Calculated properties

2H-molybdenum sulfoselenide (P6_3mc)
functional: r2SCAN+rVV10
main component Vzz of the EFG tensor at Mo: -7.24 ×10²¹ V/m²
EFG asymmetry (Mo): 0.00
magnitude of the Mo quadrupole coupling constant: 3.85 MHz
Mo NQR frequency ν_NQR (highest line): 1.15 MHz
main component Vzz of the EFG tensor at Se: -10.9 ×10²¹ V/m²
EFG asymmetry (Se): 0.00

Ba3PN (P6_3/mmc)
functional: r2SCAN+rVV10
main component Vzz of the EFG tensor at N: -0.57 ×10²¹ V/m²
EFG asymmetry (N): 0.00
magnitude of the N quadrupole coupling constant: 0.284 MHz
N NQR frequency ν_NQR (highest line): 0.213 MHz

KCaReH9 (Pnma)
functional: r2SCAN meta-GGA
main component Vzz of the EFG tensor at K: -0.93 ×10²¹ V/m²
EFG asymmetry (K): 0.15
magnitude of the K quadrupole coupling constant: 1.36 MHz
K NQR frequency ν_NQR (highest line): 0.683 MHz
main component Vzz of the EFG tensor at Ca: -1.23 ×10²¹ V/m²
EFG asymmetry (Ca): 0.12

Au3AlSn2 (Pm)
functional: r2SCAN meta-GGA
main component Vzz of the EFG tensor at Al: 1.78 ×10²¹ V/m²
EFG asymmetry (Al): 0.43
magnitude of the Al quadrupole coupling constant: 6.32 MHz
Al NQR frequency ν_NQR (highest line): 1.83 MHz

SrCaAgGa (Amm2)
functional: r2SCAN meta-GGA
main component Vzz of the EFG tensor at Sr: 1.73 ×10²¹ V/m²
EFG asymmetry (Sr): 0.68
magnitude of the Sr quadrupole coupling constant: 12.7 MHz
Sr NQR frequency ν_NQR (highest line): 2.04 MHz
main component Vzz of the EFG tensor at Ca: 1.61 ×10²¹ V/m²
EFG asymmetry (Ca): 0.39

Rh6In2C (Fm-3m)
functional: r2SCAN meta-GGA
main component Vzz of the EFG tensor at Rh: -0.87 ×10²¹ V/m²
EFG asymmetry (Rh): 0.00
main component Vzz of the EFG tensor at In: 0.00 ×10²¹ V/m²
main component Vzz of the EFG tensor at C: 0.00 ×10²¹ V/m²

K2TlGaI4 (P2/m)
functional: r2SCAN+rVV10
main component Vzz of the EFG tensor at Tl: -1.15 ×10²¹ V/m²
EFG asymmetry (Tl): 0.74
main component Vzz of the EFG tensor at Ga: 0.157 ×10²¹ V/m²
EFG asymmetry (Ga): 0.34
magnitude of the Ga quadrupole coupling constant: 0.651 MHz
Ga NQR frequency ν_NQR (highest line): 0.331 MHz

Hf2MoPd (P4/mmm)
functional: r2SCAN meta-GGA
main component Vzz of the EFG tensor at Hf: 7.78 ×10²¹ V/m²
EFG asymmetry (Hf): 0.00
magnitude of the Hf quadrupole coupling constant: 634 MHz
Hf NQR frequency ν_NQR (highest line): 136 MHz
main component Vzz of the EFG tensor at Mo: 9.32 ×10²¹ V/m²
EFG asymmetry (Mo): 0.00

C18H17NO4 (P21)
functional: r2SCAN+rVV10
main component Vzz of the EFG tensor at N: -8.13 ×10²¹ V/m²
EFG asymmetry (N): 0.08
magnitude of the N quadrupole coupling constant: 4.02 MHz
N NQR frequency ν_NQR (highest line): 3.09 MHz

SrLaAgS3 (Pnma)
functional: r2SCAN+rVV10
main component Vzz of the EFG tensor at La: 2.07 ×10²¹ V/m²
EFG asymmetry (La): 0.52
magnitude of the La quadrupole coupling constant: 10.3 MHz
La NQR frequency ν_NQR (highest line): 2.15 MHz

PrZnSbO (P4/nmm)
functional: r2SCAN meta-GGA
main component Vzz of the EFG tensor at Zn: -1.08 ×10²¹ V/m²
EFG asymmetry (Zn): 0.00
magnitude of the Zn quadrupole coupling constant: 3.18 MHz
Zn NQR frequency ν_NQR (highest line): 0.954 MHz
main component Vzz of the EFG tensor at Sb: 3.23 ×10²¹ V/m²
EFG asymmetry (Sb): 0.00

dicalcium ruthenate (Ca2RuO4) (Cmce)
functional: r2SCAN meta-GGA
main component Vzz of the EFG tensor at Ca: -4.64 ×10²¹ V/m²
EFG asymmetry (Ca): 0.65
magnitude of the Ca quadrupole coupling constant: 4.58 MHz
Ca NQR frequency ν_NQR (highest line): 0.936 MHz

Ba2Ag15Sn2 (R-3m)
functional: r2SCAN meta-GGA
main component Vzz of the EFG tensor at Ba: 5.49 ×10²¹ V/m²
EFG asymmetry (Ba): 0.00
magnitude of the Ba quadrupole coupling constant: 31.3 MHz
Ba NQR frequency ν_NQR (highest line): 15.7 MHz
main component Vzz of the EFG tensor at Sn: -13.5 ×10²¹ V/m²
EFG asymmetry (Sn): 0.00

HgZnS2 (Pnma)
functional: r2SCAN+rVV10
main component Vzz of the EFG tensor at Zn: 2.24 ×10²¹ V/m²
EFG asymmetry (Zn): 0.64
magnitude of the Zn quadrupole coupling constant: 6.61 MHz
Zn NQR frequency ν_NQR (highest line): 1.86 MHz

WMn4Ru (F-43m)
functional: r2SCAN meta-GGA
main component Vzz of the EFG tensor at Ru: -1.45 ×10²¹ V/m²
EFG asymmetry (Ru): 0.00
magnitude of the Ru quadrupole coupling constant: 16.2 MHz
Ru NQR frequency ν_NQR (highest line): 4.85 MHz

LaAlGeO5 (C2/c)
functional: r2SCAN meta-GGA
main component Vzz of the EFG tensor at La: 23.9 ×10²¹ V/m²
EFG asymmetry (La): 0.18
magnitude of the La quadrupole coupling constant: 119 MHz
La NQR frequency ν_NQR (highest line): 25.4 MHz
main component Vzz of the EFG tensor at Al: -4.76 ×10²¹ V/m²
EFG asymmetry (Al): 0.46

SrSb2 (Pnma)
functional: r2SCAN+rVV10
main component Vzz of the EFG tensor at Sr: 1.61 ×10²¹ V/m²
EFG asymmetry (Sr): 0.15
magnitude of the Sr quadrupole coupling constant: 11.9 MHz
Sr NQR frequency ν_NQR (highest line): 1.97 MHz

Sr12As6N (R-3)
functional: r2SCAN+rVV10
main component Vzz of the EFG tensor at As: -4.30 ×10²¹ V/m²
EFG asymmetry (As): 0.60
magnitude of the As quadrupole coupling constant: 32.4 MHz
As NQR frequency ν_NQR (highest line): 17.1 MHz
main component Vzz of the EFG tensor at N: -0.10 ×10²¹ V/m²
EFG asymmetry (N): 0.00

W2Co (I4/mcm)
functional: r2SCAN meta-GGA
main component Vzz of the EFG tensor at W: 4.05 ×10²¹ V/m²
EFG asymmetry (W): 1
main component Vzz of the EFG tensor at Co: 1.89 ×10²¹ V/m²
EFG asymmetry (Co): 0.00
magnitude of the Co quadrupole coupling constant: 19.2 MHz
Co NQR frequency ν_NQR (highest line): 4.11 MHz

Y8Sn3SbTe4 (R-3m)
functional: r2SCAN+rVV10
main component Vzz of the EFG tensor at Sn: 1.15 ×10²¹ V/m²
EFG asymmetry (Sn): 0.28
main component Vzz of the EFG tensor at Sb: 2.16 ×10²¹ V/m²
EFG asymmetry (Sb): 0.00
magnitude of the Sb quadrupole coupling constant: 28.3 MHz
Sb NQR frequency ν_NQR (highest line): 8.49 MHz

FeSc(AsO4)2 (I-4m2)
functional: r2SCAN+U
main component Vzz of the EFG tensor at Fe: 2.01 ×10²¹ V/m²
EFG asymmetry (Fe): 0.01
main component Vzz of the EFG tensor at Sc: 2.83 ×10²¹ V/m²
EFG asymmetry (Sc): 0.00
magnitude of the Sc quadrupole coupling constant: 15.0 MHz
Sc NQR frequency ν_NQR (highest line): 3.22 MHz

CePdSn (P-62m)
functional: r2SCAN meta-GGA
main component Vzz of the EFG tensor at Sn: 10.4 ×10²¹ V/m²
EFG asymmetry (Sn): 0.11

distrontium stannate (Sr2SnO4) (P4_2/ncm)
functional: r2SCAN meta-GGA
main component Vzz of the EFG tensor at Sr: -5.03 ×10²¹ V/m²
EFG asymmetry (Sr): 0.46
magnitude of the Sr quadrupole coupling constant: 37.1 MHz
Sr NQR frequency ν_NQR (highest line): 6.07 MHz
main component Vzz of the EFG tensor at Sn: -7.74 ×10²¹ V/m²
EFG asymmetry (Sn): 0.21

MnCu6Al (P-6m2)
functional: r2SCAN meta-GGA
main component Vzz of the EFG tensor at Mn: 0.60 ×10²¹ V/m²
EFG asymmetry (Mn): 0.74
magnitude of the Mn quadrupole coupling constant: 4.81 MHz
Mn NQR frequency ν_NQR (highest line): 1.33 MHz
main component Vzz of the EFG tensor at Al: 0.16 ×10²¹ V/m²
EFG asymmetry (Al): 0.80

Y2MgPtO6 (R3)
functional: r2SCAN meta-GGA
main component Vzz of the EFG tensor at Mg: 0.35 ×10²¹ V/m²
EFG asymmetry (Mg): 0.00
magnitude of the Mg quadrupole coupling constant: 1.69 MHz
Mg NQR frequency ν_NQR (highest line): 0.506 MHz

SiHTe (C2/m)
functional: r2SCAN+rVV10
main component Vzz of the EFG tensor at Si: -4.70 ×10²¹ V/m²
EFG asymmetry (Si): 0.79
main component Vzz of the EFG tensor at H: 1.33 ×10²¹ V/m²
EFG asymmetry (H): 0.00
magnitude of the H quadrupole coupling constant: 0.092 MHz
H NQR frequency ν_NQR (highest line): 0.069 MHz

Sr3Al2N4 (C2/c)
functional: r2SCAN meta-GGA
main component Vzz of the EFG tensor at Al: 1.20 ×10²¹ V/m²
EFG asymmetry (Al): 0.65
magnitude of the Al quadrupole coupling constant: 4.27 MHz
Al NQR frequency ν_NQR (highest line): 1.20 MHz

UAsTe (P4/nmm)
functional: r2SCAN+rVV10
main component Vzz of the EFG tensor at As: -28.6 ×10²¹ V/m²
EFG asymmetry (As): 0.00
magnitude of the As quadrupole coupling constant: 215 MHz
As NQR frequency ν_NQR (highest line): 107 MHz
main component Vzz of the EFG tensor at Te: -3.21 ×10²¹ V/m²
EFG asymmetry (Te): 0.00

NaIF6 (R-3)
functional: r2SCAN meta-GGA
main component Vzz of the EFG tensor at Na: -0.30 ×10²¹ V/m²
EFG asymmetry (Na): 0.00
magnitude of the Na quadrupole coupling constant: 0.762 MHz
Na NQR frequency ν_NQR (highest line): 0.381 MHz
main component Vzz of the EFG tensor at I: -0.73 ×10²¹ V/m²
EFG asymmetry (I): 0.00

Pm2(CN2)S2 (C2/m)
functional: r2SCAN meta-GGA
main component Vzz of the EFG tensor at S: -1.18 ×10²¹ V/m²
EFG asymmetry (S): 0.66
magnitude of the S quadrupole coupling constant: 1.98 MHz
S NQR frequency ν_NQR (highest line): 1.06 MHz

Y3Ni2Rh7 (R-3m)
functional: r2SCAN meta-GGA
main component Vzz of the EFG tensor at Ni: 1.64 ×10²¹ V/m²
EFG asymmetry (Ni): 0.00
magnitude of the Ni quadrupole coupling constant: 6.42 MHz
Ni NQR frequency ν_NQR (highest line): 3.21 MHz

chromic arsenate (CrAsO4) (I4_1md)
functional: r2SCAN+U
main component Vzz of the EFG tensor at Cr: 2.58 ×10²¹ V/m²
EFG asymmetry (Cr): 0.63
magnitude of the Cr quadrupole coupling constant: 9.35 MHz
Cr NQR frequency ν_NQR (highest line): 4.97 MHz
main component Vzz of the EFG tensor at As: 10.9 ×10²¹ V/m²
EFG asymmetry (As): 0.05